Computed values

According to AM05, PbCdSn2Te4 (I4/mmm) has an enthalpy of formation of -0.31 eV atom⁻¹.
At the GGA-PBEsol level, B6PBi3Sb2 (P3m1) shows an enthalpy of formation of 0.56 eV atom⁻¹.
At the MACE-MPA-0 (machine-learned potential) level, Ag2CaSiSSe3 (Cm) shows an enthalpy of formation of -0.71 eV atom⁻¹.
According to HSE06, Co7Ni5 (Pmm2) (remark: doubtful: it includes the strain energy of another functional's geometry) has an enthalpy of formation of -0.09 eV atom⁻¹.
At the r²SCAN level, Ta5W4 (P-3m1) (remark: doubtful: it includes the strain energy of another functional's geometry) shows an enthalpy of formation of -0.09 eV atom⁻¹.
At the GGA-PBEsol level, As6WO12 (R-3) shows an enthalpy of formation of -1.45 eV atom⁻¹.
According to HSE06, Ti3Mn2Pd (P4/mmm) (remark: doubtful: it includes the strain energy of another functional's geometry) has an enthalpy of formation of -0.01 eV atom⁻¹.
At the GGA-PBEsol level, Ga4S4SeTe (C2/m) shows an enthalpy of formation of -0.18 eV atom⁻¹.
At the rVV10 level, SnSTe (P21/m) shows an enthalpy of formation of -0.29 eV atom⁻¹.
At the r²SCAN level, a sheet of WCrO6 shows an enthalpy of formation of -1.80 eV atom⁻¹.
According to N12, Hf3Nb2C3N2 (I4/mmm) has an enthalpy of formation of -1.15 eV atom⁻¹.
At the GGA-PBEsol level, Pd4Sn2BiSb (F222) shows an enthalpy of formation of -0.23 eV atom⁻¹.